According to PET-OMat-S (machine-learned potential), tetragonal SrAl2S4 [I422] (-1.6% (110) biaxial strain) has a volume of 23.6 Å³ per atom.
According to HSE, tetragonal CaFeO4 [I41/a] has a volume of 12.4 Å³ per atom.
According to LDA, Pd2CuIn [P4/mmm] has a volume of 14.5 Å³ per atom.
According to HSE, orthorhombic ordered SiZr0.5Ti0.5O4 [Cmm2] has a volume of 9.6 Å³ per atom.
At the PET-OMAD-S (machine-learned potential) level, cubic Al4LaY [F-43m] shows a volume of 20.7 Å³ per atom.
At the GGA-PBEsol level, monoclinic InScGaY2N5 [Cm] shows a volume of 15.2 Å³ per atom.
At the TM level, cubic AlB3N4 [P-43m] (pressure: 8 GPa) shows a volume of 6.8 Å³ per atom.
At the BEEF-vdW level, NbCrCo [Imma] shows a volume of 13.3 Å³ per atom.